Task: estimate the r²SCAN result for Gd3O3N [P-31m] (remark: the magnetic order is undecided).
Answer: net magnetic moment 0.0 μB per atom

Task: estimate the r2SCAN+rVV10, from the optical spectrum result for Ta3NbN6 [P63/mcm].
Answer: plasma energy of the free electrons 1.84 eV

Q: What does r2SCAN+U with independent particles and r2SCAN+U's gap, at long wavelengths give for FeMoO3 [R-3]?
A: The long-wave birefringence by independent particles is 0.140 and the long-wave refractive index by independent particles is 2.63.

Q: What does r2SCAN+rVV10 give for Hf3Nb3Sb2 [R32]?
A: The net magnetic moment is 0.0 μB per atom.